Simulation summary

When polar orthorhombic (Pca21) HfO$_2$ with Al on 12.5% of the cation sites and W on 6.25% of the cation sites (stress-free, one quasi-random Hf26Al4W2O64 cell, uniform polarization reversal through the tetragonal structure) is calculated with DFT-PBEsol (remark: not checked against measurements; probably an upper bound; the tetragonal structure is distorted), the switching barrier is 16.1 meV per formula unit.
When the band of the bend of CH bonded to two C (mixed with the C-C stretch of CH bonded to two C; O-C stretch of CH3 bonded to O; the 3rd highest in wavenumber of 8 such; one mode per cell) at the reacting site after the step O-H* + SiPh(OMe)3 → O-SiPh(OMe)2* + MeOH on (101) surface of α-cristobalite SiO$_2$ with 4.9 Q³ silanols/nm² (1.6 nm² cell) is calculated with rev-vdW-DF2 (remark: such values missed their lab check in r2SCAN+rVV10; the product may have lower forms), the harmonic wavenumber is 1067 cm-1.
When interstitial Ag in rutile GeO2 [P42/mnm] (with the pure elements as reservoirs) is calculated with rev-vdW-DF2 with HSE06 band edges (remark: a lower state may be missing; not checked against measurements), the formation energy with Fermi level in mid gap is 6.46 eV and the most stable charge with Fermi level in mid gap is 1 e.
We ran rev-vdW-DF2 on the band of the C-H stretch of CH3 bonded to two Rh (the lower in wavenumber of 2 such; one mode per cell) at the reacting site after the step AlMe3 → AlMe2* + Me* on pristine Rh(111) slab (1.0 nm² cell) (remark: such values missed their lab check in r2SCAN+rVV10; the product may have lower forms) and found that its harmonic wavenumber is 2279 cm-1.
When a C atom (in C16H41N4Ta; bonded to 3 H and C; one of 9 alike) of reacted Ta(NtBu)(NEt2)3 (turned into C16H41N4Ta (with H2 from the slab, on O)) on OH-terminated amorphous Al$_2$O$_3$ (7.2 OH nm⁻²) (coverage 0.45 per nm²) is calculated with r2SCAN+rVV10 (remark: one small patch, and a learned potential made the glass; the surface is metastable, as it has a lower form; other products may be lower), the bond length C-H is 1.09 Å, the bond length C-C is 1.54 Å and the height above the adsorbate-free surface's top heavy atom is 5.1 Å.
When an O atom (bonded to 3 Al at 1.77 to 1.87 Å; 2.7 Å from the defect's centre; 2.2 Å into the amorphous Al2O3 from the interface) at an O vacancy with added F (charge +1; 0.9 Å into the amorphous Al2O3 from the interface) in a stack of Al$_2$O$_3$ on In$_{0.5}$Ga$_{0.5}$As(001) (As-term.) is calculated with r2SCAN ΔSCF on HSE06 geometries (remark: atoms' shifts narrowly missed their lab check; one small model of the interface; the alloy is an ordered stand-in), the core-level O 1s binding-energy shift (relative to the mean line inside the amorphous Al2O3 without the defect) is 0.92 eV.
We ran r2SCAN-D4//ωB97X-D3(BJ) on gaseous Mo(NH2)Cl3 (remark: the singlet is spin-contaminated, so the true gap may be twice this) and found that its energy of the singlet relative to the triplet is 35.4 kJ/mol.
When N$_{i}$ in NiSi$_2$ [Fm-3m] (most stable site, N next to 2 Si and 1 Ni) is calculated with DFT (r2SCAN) (remark: rough, from a coarse k-mesh), the relaxation volume is 12.1 Å³.
We ran r2SCAN molecular dynamics on one impact of a neutral 25 eV Ar atom on monoclinic-phase HfO$_2$(-111) without adsorbates (incident along the normal, aimed at a point 0.1 Å from the highest Hf atom, on a line that passes 1.69 Å from O at the top and 0.10 Å from Hf 0.9 Å below the top, slab at 0 K, at the moment of the greatest force on the projectile) (remark: the total energy wasn't well conserved; one trajectory, not a mean) and found that its kinetic energy of the projectile is 0.38 eV.
When the band of the up-and-down vibration of H bonded to three Mo (mixed with the in-plane vibration of H bonded to three Mo; one mode per cell) at the reacting site after the step aniline → NHPh* + H* (aniline dissociates at a bond to H) on pristine Mo(110) slab (1.1 nm² cell) is calculated with DFT-PBEsol (remark: such values missed their lab check in r2SCAN+rVV10; the product may have lower forms), the harmonic wavenumber is 1147 cm-1.
When a C atom (in C2H5N; bonded to 2 H and N, and to Ir of the surface) of the adsorbed product of the step NMe2* → MeN=CH2* + H* (earlier: NMe2 is adsorbed alone) on pristine iridium (111) substrate (coverage 0.98 per nm²) is calculated with r2SCAN ΔSCF on r2SCAN+rVV10 geometries (remark: its lab check passed, but had no case like this; the product may have lower forms), the core-level C 1s binding energy (from the Fermi level, calibrated to one measured line) is 283.99 eV.
We ran PBE0-D3(BJ) on r2SCAN+rVV10 geometries on the reaction Ge-Se + H2 → Ge-H + H-Se of one molecule with one Ge-Se bond in non-crystalline GeSe (at one 2.52 Å bond picked as typical, with the attacked Ge bonded to 3 Se, and the leaving Se to 2 Ge at an angle of 109° to the bond) (remark: the same calculation in r2SCAN+rVV10 missed its lab check on reaction energies; a learned potential made the glass; the attacked bond doesn't fully break; includes a lasting rearrangement of the glass) and found that its reaction energy (from the free gas and the empty glass, negative if favourable) is 1.10 eV.
We ran hybrid DFT (HSE06) on V_O–N complex near the a-ZrO$_2$/a-SiO$_2$ interface (0.3 Å into the amorphous ZrO2 from interface 1) (remark: one site in one model) and found that its net spin moment (charge state +4) is 1 μB, its length of the N atom's shortest bond, to O (charge state +4) is 1.261 Å, its intrinsic atomic orbital (IAO) charge of the N atom (charge state +4) is 0.06 e and its largest Hirshfeld spin of one atom, on N (charge state +4) is 0.46 μB.
We ran RPBE ΔSCF on r2SCAN+rVV10 geometries on a C atom (bonded to 3 H and N; one of 2 alike) of intact adsorbed SiH3(NMe2) on Ru(0001) with 1 ML of H in fcc sites (coverage 0.99 per nm²) (remark: its lab check passed, but had no case like this) and found that its core-level C 1s binding energy (from the Fermi level, calibrated to one measured line) is 285.63 eV.
We ran DFT (r2SCAN) on V$_{Ti}$ in rutile TiO$_2$ [P4$_2$/mnm] (net spin 2 μB at charge 0 and 1 μB at charge -1) (remark: one charge is never the lowest (negative U); one vibration describes it poorly; depends on the cell's size; such values missed their lab check) and found that its effective phonon energy (charge 0, along the 0/-1 configuration coordinate) is 19 meV, its Huang Rhys factor (charge -1, from the geometry of charge 0) is 47 and its effective phonon energy (charge -1, along the 0/-1 configuration coordinate) is 26 meV.
We ran RPBE on rescaled rev-vdW-DF2 geometries on Mg in place of one Ti atom 0.2 Å below the Si/Ti-terminated Ti5Si3(0001) surface (remark: the same calculation in rev-vdW-DF2 missed its lab check on pure metals) and found that its substitution energy (Mg taken from solid Mg, Ti returned to solid Ti) is 0.34 eV and its segregation energy (from the like site 5.1 Å deep, negative if this site is favored) is -1.00 eV.
We ran DD-r2SCAN on F$_{i}$ in fluorite CaF$_2$ (net spin 1 μB at charge 0 and 0 μB at charge -1) (remark: such values missed their lab check) and found that its emission width at 0 K (electron capture at charge 0) is 0.83 eV and its emission width at 0 K (hole capture at charge -1) is 0.71 eV.
We ran r2SCAN with semicore states on an In atom (bonded to 5 O at 2.05 to 2.49 Å) in a-In–Ga–Zn–O with cation ratio In:Ga:Zn = 2:1:3 (defect-free, quenched sample 3) (remark: such values missed their lab check, which had only other elements; a learned potential made the glass) and found that its quadrupole coupling C_Q of ¹¹⁵In is -193 MHz.
When the band of the bend of SiH bonded to three Si (4 modes per cell) beside the reacting site before the step Ga(CH3)3(g) → Ga(CH3)2* + CH3* (at two bonded surface atoms (bare Si and bare Si)) on Si(110) covered with hydrogen except at the reacting site (1.3 nm² cell) is calculated with DFT-PBEsol (remark: not checked against measurements; rough, from few k-points), the infrared intensity (per cell, summed over both in-plane directions) is 1100 km/mol.
When an atomic W adsorbate on Si-terminated t-WSi$_2$(112) with 14.5 preadsorbed Si/nm² (1.24 nm² cell) is calculated with rev-vdW-DF2 (remark: an adsorbed state may be short-lived; the search may have missed a lower arrangement of the layer), the net Bader charge on the adsorbate is 0.15 e, the work function change on adsorption is -0.01 eV and the highest harmonic wavenumber of the adsorbate is 152 cm-1.
When an O atom (bonded to 2 In and 2 Ga; 3.92 Å from the defect) at an O vacancy holding one H (charge +1; as H on metal; the missing O was bonded to 2 In and 2 Ga; nearest metals Ga at 1.8 Å, Ga at 2.1 Å, In at 2.5 Å, In at 2.6 Å and In at 3.6 Å) in a-In–Ga–Zn–O with cation ratio In:Ga:Zn = 3:2:1 is calculated with DFT (r2SCAN) (remark: such values missed their lab check; a learned potential made the glass), the quadrupole coupling C_Q of ¹⁷O is -3.00 MHz and the field-gradient asymmetry η is 0.44.
We ran PW6B95-D3(BJ)//ωB97X-D3(BJ) on the product complex of the gas-phase ligand exchange Rh(Me-amd)(CO)2 + Zn(C2H5)2 → Rh(C2H5)(CO)2 + Zn(Me-amd)(C2H5) (singlet; Me-amd: N,N'-dimethylacetamidinate) (remark: not checked against measurements) and found that its enthalpy at 298 K relative to the separated reactants is -106.3 kJ/mol.
When the reaction Al(CH3CH(CH2)CH3)3(g) + 1/3 [CuCl]3(g) → Cu(s) + Al(CH3CH(CH2)CH3)2Cl(g) + CH3C(CH2)CH3(g) + 1/2 H2(g) is calculated with CCSD(T) with measured sublimation enthalpies, the reaction enthalpy at 298 K is -0.48 eV.
We ran HSE06 (partly with r2SCAN force constants) + T-matrix and Boltzmann transport on B on Si's site in β-Si3N4 [P63/m] (neutral, 1 unpaired electron, 1e20 defects/cm³) (remark: the same calculation in r2SCAN missed its lab check; leaves out scattering by the defect's spin or reorientation; this method makes the pure crystal's conductivity far too high) and found that its lattice thermal conductivity at 300 K (perpendicular to c) is 110 W/(m K) and its lattice thermal conductivity at 300 K (along c) is 227 W/(m K).
We ran LAK on r2SCAN geometries on an In atom (neighbours O at 2.08, 2.09, 2.12, 2.17 and 2.19 Å; nearest metal Zn at 3.26 Å; 2.47 Å from the defect) at an O vacancy (charge +2; the missing O was bonded to 3 In; nearest metals In at 2.5 Å, In at 2.6 Å, In at 2.6 Å, In at 3.4 Å and In at 3.4 Å) in amorphous InZnO_x (In/Zn = 5/1) (remark: such values missed their lab check, which had only other elements; a learned potential made the glass; the sign means little, as η is near 1) and found that its quadrupole coupling C_Q of ¹¹⁵In is -89 MHz and its field-gradient asymmetry η is 0.99.
We ran HSE06 ΔSCF on r2SCAN geometries on an O atom (of a hydroxyl; neighbours In at 2.07 Å (which has 5 O), In at 2.30 Å (6 O), In at 2.47 Å (6 O); H at 1.010 Å; 1.01 Å from the defect) at interstitial H (charge +1; as a hydroxyl; nearest metals In at 2.6 Å, Zn at 2.6 Å, In at 2.6 Å, In at 2.7 Å and In at 3.2 Å) in amorphous InZnO_x (In/Zn = 1/1) (remark: a learned potential made the glass; without the cell's charged background, about 0.2 eV higher per unit of positive charge) and found that its core-level O 1s binding-energy shift (relative to its element's mean in the defect-free film) is 1.29 eV.
When an ordered monolayer of the carboxylic acid C7H5F9O2 (R-COOH → RCOO* + ½ H2, R = 1H,1H,2H,2H-perfluorohexyl) on pristine (110) facet of Ta (3.26 molecules per nm², 1 per cell) is calculated with BEEF-vdW on rev-vdW-DF2 geometries (remark: this kind of calculation missed its lab check; such changes were mostly too negative; a carboxylate has bent over, and binds through its carbon too), the change in work function on coating is 0.47 eV.
When a Zn atom (bonded to 5 O; 3.82 Å from the defect) at interstitial H (charge +1; as a hydroxyl; nearest metals Ga at 2.4 Å, Zn at 2.6 Å, Zn at 2.6 Å, Ga at 2.8 Å and Zn at 3.1 Å) in a-In–Ga–Zn–O with cation ratio In:Ga:Zn = 1:3:6 is calculated with HSE06 on r2SCAN geometries (remark: such values missed their lab check; a learned potential made the glass), the quadrupole coupling C_Q of ⁶⁷Zn is -28.2 MHz.
When the dissociation of adsorbed RuHF4 into adsorbed RuF4 and H on the Al/Ru-terminated RuAl(110) surface is calculated with optB88-vdW//rev-vdW-DF2 (remark: the same calculation in rev-vdW-DF2 missed its lab check), the activation barrier from the adsorbed reactant is 0.18 eV.
When a Ga atom (bonded to 4 O; 3.62 Å from the defect) at an O vacancy (charge +2; the missing O was bonded to 1 Ga and 2 Zn; nearest metals Zn at 2.5 Å, Zn at 2.5 Å, Ga at 2.8 Å, Ga at 3.1 Å and Ga at 3.4 Å) in amorphous GaZnO_x (Ga/Zn = 1/1) is calculated with DFT (r2SCAN) (remark: such values missed their lab check; a learned potential made the glass; includes a lasting rearrangement of the glass), the quadrupole coupling C_Q of ⁷¹Ga is -14.9 MHz and the field-gradient asymmetry η is 0.61.
We ran harmonic transition-state theory on r2SCAN+rVV10//rev-vdW-DF2 on the reaction Si$_3$H$_8$* → SiH$_3$SiHSiH$_3$* + H* on Si-terminated CoSi$_2$(111) precovered with 3.6 CO per nm² (1.12 nm² cell) (remark: the same calculation in rev-vdW-DF2 missed its lab check on clean surfaces' barriers; an adsorbed state may be short-lived) and found that its log10 of the backward rate constant in s⁻¹ (300 °C, per site at unit coverages) is 1.9.
We ran rev-vdW-DF2 on the decomposition of Al(CH$_3$)$_3$* to Al(CH$_3$)$_2$* + CH$_3$* on the (110) face of CoAl terminated by both aluminum and cobalt and carrying 14.3 Al adatoms per square nanometer (0.91 nm² cell) (remark: this method missed its lab check on clean surfaces' barriers; an adsorbed state may be short-lived; no saddle, as the path falls straight to the products; DFT didn't follow the whole path; the top lies below the separated reactants or products) and found that its energy of the proposed path's top above the separately adsorbed products is 0.24 eV.